We ran r2SCAN+rVV10 on a film of body-centered cubic Mo(111) on trigonal Ti3O(0001) and found that its work per unit area to separate the interface into two free surfaces is 4.54 J/m2, its d_min (film–substrate) is 2.32 angstrom and its work function of Mo minus that of Ti3O is -0.689 eV.

We ran r2SCAN+rVV10 on a film of orthorhombic Zn2SnO4(100) [spinel (110)] on cubic GaN(110) and found that its work per unit area to separate the interface into two free surfaces is 1.92 J/m2, its d_min (film–substrate) is 1.87 angstrom and its dipole-induced potential shift at the interface is 0.512 eV.

We ran r2SCAN+rVV10 on a film of TaN(10-10) [P-6m2] on tetragonal Cu2HgSiTe4(001) (remark: this method failed a lab check: work of separation) and found that its work per unit area to separate the interface into two free surfaces is 0.622 J/m2.

We ran r2SCAN+rVV10 on a film of body-centered cubic Li(110) on β-Ta2N(10-10) and found that its work per unit area to separate the interface into two free surfaces is 2.46 J/m2, its d_min (film–substrate) is 1.99 angstrom and its work function of Li minus that of Ta2N is -1.03 eV.

When Pmn21 Ag3PS4(010) on I41/amd CaCrO4(100) is calculated with r2SCAN+rVV10, the work per unit area to separate the interface into two free surfaces is 0.568 J/m2, the d_min (film–substrate) is 2.37 angstrom and the dipole-induced potential shift at the interface is 0.0952 eV.

We ran r2SCAN+rVV10 on a film of cubic PbTe(111) on tetragonal TlInSe2(100) and found that its work per unit area to separate the interface into two free surfaces is 0.208 J/m2, its d_min (film–substrate) is 3.26 angstrom and its dipole-induced potential shift at the interface is -0.0565 eV.

We ran r2SCAN+rVV10 on Pa-3 PtAs2(100) on P63/mmc MoTe2(0001) and found that its work per unit area to separate the interface into two free surfaces is 0.380 J/m2, its d_min (film–substrate) is 3.03 angstrom and its dipole-induced potential shift at the interface is 0.514 eV.

We ran r2SCAN+rVV10 on a film of orthorhombic Ba2ZnBi2(011) on rhombohedral Sb2TeSe2(0001), fit 2 and found that its work per unit area to separate the interface into two free surfaces is 0.408 J/m2 and its d_min (film–substrate) is 3.19 angstrom.

We ran r2SCAN+rVV10 on a film of tetragonal ZrS(001) on α-W(100) and found that its work per unit area to separate the interface into two free surfaces is 2.87 J/m2, its d_min (film–substrate) is 2.34 angstrom and its work function of ZrS minus that of W is -0.695 eV.

We ran r2SCAN+rVV10 on a film of tetragonal CdSnAs2(110) on tetragonal InGaAs2(100) [zincblende (110)] and found that its work per unit area to separate the interface into two free surfaces is 1.42 J/m2, its d_min (film–substrate) is 2.43 angstrom and its dipole-induced potential shift at the interface is -0.143 eV.

We ran r2SCAN+rVV10 on Fe(110) on LaAlO3(10−14) (rhombohedral perovskite structure) (remark: this method failed a lab check: a work of adhesion's change between two substrates) and found that its reversible work per unit area to separate the interface into two free surfaces is 1.77 J/m2, its adhesion work (no more than twice the surface energy of the metal) is 1.77 J/m2 and its Young–Dupré contact angle is 112 deg.

When a film of cubic LiZn(100) on TiO2(100) [P4_2/mnm] is calculated with r2SCAN+rVV10 (remark: this method failed a lab check: work of separation), the work per unit area to separate the interface into two free surfaces is 1.17 J/m2.

When a film of rhombohedral MgCN2(01-12) on monoclinic HgCdO2(100) is calculated with r2SCAN+rVV10, the work per unit area to separate the interface into two free surfaces is 0.749 J/m2, the d_min (film–substrate) is 2.08 angstrom and the dipole-induced potential shift at the interface is 0.0773 eV.

When a film of hexagonal Sr(0001) on B2 YbIn(110) is calculated with r2SCAN+rVV10, the work per unit area to separate the interface into two free surfaces is 1.28 J/m2, the d_min (film–substrate) is 3.43 angstrom and the work function of Sr minus that of YbIn is -0.872 eV.

We ran r2SCAN+rVV10 on a film of trigonal Pr2O3(0001) on cubic Ge(100), fit 3 and found that its work per unit area to separate the interface into two free surfaces is 0.907 J/m2, its d_min (film–substrate) is 1.81 angstrom and its dipole-induced potential shift at the interface is -1.12 eV.

We ran r2SCAN+rVV10 on a film of monoclinic Ta2Te3(20-1) on tetragonal K2PdCl4(100) (remark: this method failed a lab check: work of separation) and found that its work per unit area to separate the interface into two free surfaces is 0.186 J/m2.

We ran r2SCAN+rVV10 on a film of α-Al(110) on MAX-phase Zr2InN(10-10), fit 3 and found that its work per unit area to separate the interface into two free surfaces is 1.41 J/m2, its d_min (film–substrate) is 2.73 angstrom and its work function of Al minus that of Zr2InN is 0.207 eV.

When F-43m GaP(100) on I4/mmm Sr4As2O(001) is calculated with r2SCAN+rVV10, the work per unit area to separate the interface into two free surfaces is 1.03 J/m2, the d_min (film–substrate) is 2.38 angstrom and the dipole-induced potential shift at the interface is 0.993 eV.

When Fm-3m LaP(100) on Pm-3m SrTiO3(100) is calculated with r2SCAN+rVV10, the work per unit area to separate the interface into two free surfaces is 0.984 J/m2, the d_min (film–substrate) is 2.42 angstrom and the dipole-induced potential shift at the interface is -0.0545 eV.

We ran r2SCAN+rVV10 on Fm-3m CsF(110) on I-42d CuGaS2(110) and found that its work per unit area to separate the interface into two free surfaces is 0.564 J/m2, its d_min (film–substrate) is 1.82 angstrom and its dipole-induced potential shift at the interface is -2.00 eV.

We ran r2SCAN+rVV10 on Pnma TiSi(110) on Fd-3m LaRh2(100) and found that its work per unit area to separate the interface into two free surfaces is 3.32 J/m2, its d_min (film–substrate) is 2.23 angstrom and its work function of TiSi minus that of LaRh2 is 0.211 eV.

When a film of L12-ordered CuAu3(111) on D0a Cu3Al(001) is calculated with r2SCAN+rVV10, the work per unit area to separate the interface into two free surfaces is 2.82 J/m2, the d_min (film–substrate) is 2.46 angstrom and the work function of CuAu3 minus that of Cu3Al is 0.633 eV.

When a film of rhombohedral Ba2NF(10-14) on hexagonal WSe2(0001) is calculated with r2SCAN+rVV10, the work per unit area to separate the interface into two free surfaces is 0.547 J/m2, the d_min (film–substrate) is 3.38 angstrom and the dipole-induced potential shift at the interface is -1.75 eV.

When Cmcm CaTi2O4(001) on Pbcn FeAl3Si2(100) is calculated with r2SCAN+rVV10, the work per unit area to separate the interface into two free surfaces is 2.33 J/m2, the d_min (film–substrate) is 1.85 angstrom and the work function of CaTi2O4 minus that of FeAl3Si2 is -1.82 eV.

We ran r2SCAN+rVV10 on a film of hexagonal C(0001) on rutile-type RuO2(110) and found that its work per unit area to separate the interface into two free surfaces is 0.393 J/m2, its d_min (film–substrate) is 2.76 angstrom and its work function of C minus that of RuO2 is -1.17 eV.

We ran r2SCAN+rVV10 on a film of α-Al(111) on pyrochlore Gd2Sn2O7(110) (remark: this method failed a lab check: work of separation) and found that its work per unit area to separate the interface into two free surfaces is 1.13 J/m2.

When a film of hexagonal InGaO3(11-20) on tetragonal AgGaSe2(101) is calculated with r2SCAN+rVV10, the work per unit area to separate the interface into two free surfaces is 1.13 J/m2, the d_min (film–substrate) is 1.78 angstrom and the dipole-induced potential shift at the interface is -0.899 eV.

We ran r2SCAN+rVV10 on a film of hexagonal PtSn(10-10) on tetragonal AgGaS2(101) (remark: this method failed a lab check: work of separation) and found that its work per unit area to separate the interface into two free surfaces is 1.10 J/m2.

We ran r2SCAN+rVV10 on a film of t-ZrO2(001) on tetragonal BaCu2O2(001) and found that its work per unit area to separate the interface into two free surfaces is 0.719 J/m2, its d_min (film–substrate) is 1.82 angstrom and its dipole-induced potential shift at the interface is 0.161 eV.

We ran r2SCAN+rVV10 on a film of tetragonal PdS(001) on cubic SnTe(100) and found that its work per unit area to separate the interface into two free surfaces is 1.21 J/m2, its d_min (film–substrate) is 2.56 angstrom and its dipole-induced potential shift at the interface is 0.797 eV.

When a film of tetragonal CoPt(100) on cubic GaN(110) is calculated with r2SCAN+rVV10 (remark: this method failed a lab check: work of separation), the work per unit area to separate the interface into two free surfaces is 2.19 J/m2.

We ran r2SCAN+rVV10 on a film of tetragonal Pd4Se(110) on trigonal BaMg2As2(10-11) (remark: this method failed a lab check: work of separation) and found that its work per unit area to separate the interface into two free surfaces is 2.02 J/m2.